Task: estimate the r²SCAN result for CuK₂CsSi₄ in Ama2.
Answer: ΔH_f -0.11 eV atom⁻¹